Simulation summary

When As on the Te site in YLaO2Te (I4mm) (1 in 5) is calculated with PBEsol+SOC (remark: doubtful: differences from other cells or methods may come from unequal k-meshes, smearings or other settings), the maximum local spin moment is 0.190 μ_B.
We ran DFT-LDA on the In2IrO6(001) surface (P42/mnm) (14.7 Å film) and found that its magnetic moment per atom is 0.00 μB per atom.
When neutral H in an interstitial position in pyrite-type PtP2 (24-atom cell) is calculated with r²SCAN, the maximum change in position of a host atom is 0.458 angstrom.
When Sr substituting for Y in BaYSe2F (P4/mmm) (1 in 8) is calculated with r²SCAN, the lattice parameter a is 5.608 angstrom, the cell length c is 4.362 angstrom, the average distance from the impurity site to the 2 nearest atoms is 2.405 angstrom and the change in average atomic volume is 0.860 %.
When the (10-10) surface of Ti2RuAl3 (P63/mmc) (8.8 Å film) is calculated with r²SCAN, the calculated E_g is 0.00 eV.
When the (0001) surface of Ba3IrC3N3 (P63/m) (11.4 Å film) is calculated with r²SCAN, the ionisation energy is 1.85 eV.
When the SnCaBa(001) surface (Pnma) (9.6 Å film) is calculated with GGA-PBEsol, the calculated E_g^dir is 0.296 eV.
When a neutral missing Ge atom in Pt3Ti3GeSi2 (Imm2) (36-atom cell, from the pure elements) is calculated with r²SCAN, the formation energy is 4.12 eV.
We ran HISS on the Cr2CoSe4(001) surface (C2/m) (10.9 Å film) and found that its calculated E_g is 0.00 eV.
We ran r²SCAN on a thin film exposing the (110) face of Cu2Au8Mn (about 8 Å thick (on the ordered crystal's own axes), with Pd for the outermost Au) (remark: doubtful: the result may have an error that comes from the set-up or the analysis) and found that its maximum local spin moment is 4.350 μ_B.
We ran HSE on Bi2NiZr4 (I4/mcm) (remark: doubtful: it includes the strain energy of another functional's geometry) and found that its formation energy is -0.43 eV atom⁻¹.
We ran GGA-PBEsol on the Al3NiCoIr(010) surface (Amm2) (8.2 Å film) and found that its specific surface energy is 1.94 J m-2.
We ran DFT-LDA on Sb on the As site (site 1 of 3) in CuGe3As4 (Pmn21) (1 in 16) and found that its electronic density of states near the Fermi level (within about 0.4 eV) is 0.288 states/eV per atom.
When Pb on the Ta site in 2H-TaSe2 (25% Pb) is calculated with r²SCAN+rVV10, the electronic density of states near the Fermi level (within about 0.4 eV) is 0.670 states/eV per atom.
We ran r²SCAN on the TiNb2HfO8(100) surface (Imm2) (10.1 Å film) and found that its electronic density of states near the Fermi level (within about 0.2 eV) is 0.438 states/eV per atom.
When the CuPt2(001) surface (I4/mmm) (22.3 Å film) is calculated with HSE12, the WF is 5.93 eV.